Compound; Symmetry; System; Functional; Remark; Result
Si(111), with one H on each top Si atom; -; etch step (*Si)SiHCl2 + HCl(g) → *SiH + SiHCl3(g) (HCl breaking the last Si-Si back bond), 1.15 nm² cell; rev-vdW-DF2//r2SCAN+rVV10; r2SCAN+rVV10 missed its lab check on barriers; "reaction barrier measured from the adsorbed initial state 1.49 eV; transition-state energy relative to the separated reactants 1.27 eV; transition-state energy relative to the adsorbed products 2.03 eV; effective barrier (largest energy rise from an earlier to a later state along the pathway, including desorption) 1.49 eV"
the gas-phase reaction Al(CH3)ClF → AlF + CH3Cl; -; -; CCSD(T)//PBE0-D3(BJ); "the same calculation in ωB97M-V missed its lab check on main-group barriers; a large T1 diagnostic; a bond opens before this saddle, over an unknown barrier"; ΔH‡(298 K), single step 436.4 kJ/mol
gas-phase reaction BH2F → BH2 + F; -; -; PBE0-D3(BJ); -; "initial-state B-F bond length for the ligand that is lost 1.317 angstrom; sum of Wiberg-Mayer bond orders to the leaving ligand 1.07; relaxed force constant of the cleaved bond, before cleavage 700 N/m; atoms-in-molecules (AIM) charge on the leaving ligand in the reactant -0.83 e; electronic dissociation energy to unrelaxed fragments 709 kJ/mol"
gas-phase reaction AsH3 + HF → AsH2F + H2; -; -; CCSD(T)//PBE0-D3(BJ); -; reaction enthalpy ΔH_r at T = 298 K 32.2 kJ/mol
a-InGaZnO4; -; O atom (bonded to 2 In and 1 Ga at 1.83 to 2.18 Å), pristine, quenched model 6; HSE06 on r2SCAN geometries; "such values missed their lab check; a learned potential made the glass"; ¹⁷O quadrupole coupling C_Q (eQV_zz/h) 5.69 MHz
H2O on Si-terminated Mo3Si(110); -; -; optB88-vdW//rev-vdW-DF2; the same calculation in rev-vdW-DF2 missed its lab check on binding energies; "harmonic Gibbs free energy of adsorption at 10 Pa and 200 °C 0.52 eV; harmonic Gibbs free energy of adsorption at 10 Pa and 300 °C 0.74 eV; harmonic Gibbs free energy of adsorption at 10 Pa and 400 °C 0.96 eV"
the reaction Ti(CH3NCH2)* → Ti* + CH3NCH2* on Si-terminated C54-TiSi2(111); -; -; harmonic transition-state theory on RPBE//rev-vdW-DF2; "the saddle has no imaginary mode on a rigid slab; an earlier saddle may be higher"; "log10 k_f(200 °C) in s⁻¹ 1.5; log10 k_f(300 °C) in s⁻¹ 3.4; log10 k_f(400 °C) in s⁻¹ 4.6; common logarithm of the rate constant of the back reaction in s⁻¹ per site, at 300 °C and unit coverages 8.4"
MgO; Fm-3m; Cu on Mg's site, in its lowest form at each charge; DD-r2SCAN; "the supercell may bias an open shell's anisotropy; not checked against measurements"; "dE_f/dε_∥ ((001) biaxial strain, tension positive, charge state +1, E_F = E_VBM) 28 meV/%; strain sensitivity of the charged-state formation energy at the VBM, q = +1, uniaxial tensile stress along [110], signed per unit tensile strain 13 meV/%"
beta-silicon nitride; P6_3/m; Nb_Si, BTE-RTA, T = 300 K, q = +1, n_def = 1e20 cm⁻³, carrier-phonon scattering not included; HSE06 (partly with r2SCAN force constants) + T-matrix and Boltzmann transport; "the same calculation in r2SCAN missed its lab check on dopants that give free carriers; the defect's scattering is probably a little low; may not be converged in the phonon mesh; this method makes the pure crystal's conductivity far too high"; "ν at 50% cumulative κ_L 2.8 THz; phonon mean free path ℓ at which the normalised accumulated κ is 50% 210 nm"
single Ta atom on suspended h-BN monolayer containing one Stone-Wales (5-7-7-5) defect; -; binding site reached from above, in-plane periodic sheet, 72 atoms per cell excluding the adatom; r2SCAN+rVV10; the atom heals the defect; "HOMO energy referenced to vacuum at the atom-bearing face -3.80 eV; energy of the lowest unoccupied state referenced to the atom-side vacuum level -2.66 eV"
substitutional F at the O site in a-InGaZnO with In:Ga:Zn = 1:3:6; -; Fermi level at the conduction band edge, reference states ½F2 and ½O2, oxygen site with original nearest neighbors Ga (1.79 Å) and Zn (1.90, 2.00 Å); DFT (r2SCAN); "a learned potential made the glass; not checked against measurements; one site in one model; a lower form of another sort isn't counted"; defect formation energy E^f[X^q] for q = +1 -0.63 eV
α-cristobalite SiO2(101) with 4.9 Cl per nm²; -; etch step (*O)3SiCl + H2O(g) → (*O)3Si(OH) + HCl(g) (H2O replacing Cl), 1.63 nm² cell; transition-state theory on r2SCAN+rVV10; "this method missed its lab check on barriers; a higher saddle may lie on the way"; "log10 of the rate of passing over the activation barrier in s⁻¹ per available site, gas reactant at 1 Torr, 25 °C -7.2; log10 of the rate of passing over the activation barrier in s⁻¹ per available site, gas reactant at 1 Torr, 250 °C -3.2; log10 of the rate of passing over the activation barrier in s⁻¹ per available site, gas reactant at 1 Torr, 600 °C -1.0; log10 of the surface reaction rate constant in s⁻¹ at 25 °C, from the adsorbed state -1.7; log10 of the surface reaction rate constant in s⁻¹ at 250 °C, from the adsorbed state 3.8; log10 of the surface reaction rate constant in s⁻¹ at 600 °C, from the adsorbed state 6.7"
the gas-phase dissociation MgH(OiPr)⁺ → Mg(OiPr)⁺ (rearranged) + H; -; -; ωB97M-V//ωB97X-D3(BJ); not checked against measurements; dissociation energy (T = 0 K) 1.28 eV
reaction Ru(cod)(CO)3(g) + 19 H2O(g) → Ru(s) + 11 CO2(g) + 25 H2(g); -; cod: 1,5-cyclooctadiene; ωB97M(2) with measured sublimation enthalpies; the same calculation in ωB97M-V missed its lab check; reaction enthalpy at 298 K 6.96 eV
the gas-phase reaction ZnMe(NEt2) → ZnMe(NHEt) + C2H4; -; -; ωB97M(2)//PBE0-D3(BJ); not checked against measurements; one-step activation enthalpy at 298 K 269.1 kJ/mol
H interstitial in amorphous In2O3; -; model 5 (180 atoms/cell); DFT (r2SCAN); "a learned potential made the glass; not checked against measurements; the RPA puts such levels lower in energy"; +1/-1 charge-state transition level measured downward from the CBM (each charge at its preferred site, non-hydride configurations excluded at -1) -1.53 eV
gas-phase reaction InMe2(NC4H8) → InMe2 + NC4H8; -; NC4H8: pyrrolidino; ωB97M(2)//PBE0-D3(BJ); not checked against measurements; bond dissociation energy at 298 K (as an enthalpy) 267.1 kJ/mol
wurtzite AlN with Dy on 8.33% of the cation sites; -; stress-free, one quasi-random Al44Dy4N48 cell, lowest unconstrained path found for polarization reversal in 48 formula units; r2SCAN+rVV10; 4f levels left out; "volume per cation at the transition state 22.20 Å3; c/a ratio at the saddle point 1.599; calculated band gap (at the transition state) 3.84 eV"
gaseous W(NO); -; name: nitrosyltungsten; binary-encounter-Bethe (BEB) theory on Hartree-Fock orbitals with an ωB97M-V threshold; "not checked against measurements; Hartree-Fock's electronic state may differ from DFT's; a ground state's spin is unsure; spin-contaminated"; "maximum total EI cross section 8.70 Å²; electron energy at the peak of the ionisation cross section 73 eV"
a-InGaZnO (In:Ga:Zn = 3:1:1); -; "In atom (bonded to 5 O; 3.74 Å from the defect) at interstitial H (charge -1; as H on metal; nearest metals Zn at 1.6 Å, Zn at 1.7 Å, In at 2.6 Å, In at 2.7 Å and In at 3.5 Å)"; HSE06 on r2SCAN geometries; "such values missed their lab check, which had only other elements; a learned potential made the glass; usually not the lowest form at this charge; includes a lasting rearrangement of the glass"; ¹¹⁵In quadrupolar coupling constant C_Q -286 MHz
SiMe3Cl adsorbed on Ge(100)-(2×1), with one H on each dimer atom; -; non-dissociative adsorption, θ = 0.78 nm⁻²; ωB97M-V//r2SCAN+rVV10; not checked against measurements; electronic adsorption energy ΔE_ads, exothermic negative -0.44 eV
cubic diamond (carbon); -; Sb_C, overall spin moment 0 μB when the defect charge is +1, 1 μB when it is 0; HISS; this method missed its lab check; "charge-state transition level (+/0) referenced to the VBM 5.81 eV; charge-state transition level (+/0) under the CBM 0.21 eV"
θ-Al2O3; C2/m; interstitial H next to interstitial H, in its lowest form at each charge; DD-r2SCAN; not checked against measurements; "lowest principal value of the force dipole tensor at defect charge q = 0 (positive when it dilates the crystal) 5.7 eV; intermediate eigenvalue of the elastic dipole tensor in charge state 0 (positive for lattice expansion) 6.6 eV; largest principal value of the elastic dipole tensor in charge state 0 (positive for lattice expansion) 11.3 eV"
SrZrO3 (perovskite); -; (001)-oriented film under -1% biaxial strain, space group P21/m, pseudocubic setting with a ≤ b; DFT-PBEsol; "the same calculation in r2SCAN+rVV10 missed its lab check; r2SCAN+rVV10 missed a lab check of how strain shifts anatase's soft mode"; "polar soft-mode frequency ω_SM along a 147 cm⁻¹; soft-mode wavenumber along b 115 cm⁻¹; frequency of the soft mode polarized along c 147 cm⁻¹; soft-mode fraction of the ionic dielectric tensor component ε_ion,aa 0.18; soft-mode share of the b-axis lattice permittivity 0.19; fraction of the c-axis ionic permittivity due to the soft mode 0.13"